DFT results

At the PBE level, LaCoPdSi2 (I-4m2) (remark: doubtful: it includes the strain energy of another functional's geometry) shows an energy of formation of -0.74 eV/atom.